InGaZnO<sub>4</sub> in a low-density amorphous state at 5.53 g/cm³, Zn atom (neighbours O at 1.85, 1.97 and 2.02 Å; nearest metal Zn at 2.97 Å; 4.24 Å from the defect) at an O vacancy holding one H (charge 0; as H on metal; the missing O was bonded to 1 In and 2 Ga; nearest metals Ga at 1.7 Å, In at 2.3 Å, Ga at 2.5 Å, Ga at 3.5 Å and Zn at 3.6 Å) by HSE06 on r²SCAN geometries (remark: not checked against measurements; a learned potential made the glass; it may ionize in a larger cell; the isotropic part lacks core polarization; this form is never the stable one in HSE06) => isotropic ⁶⁷Zn hyperfine coupling 119 MHz, principal ⁶⁷Zn hyperfine value (smallest in size) 110 MHz, principal ⁶⁷Zn hyperfine value (middle in size) 113 MHz, principal ⁶⁷Zn hyperfine value (largest in size) 132 MHz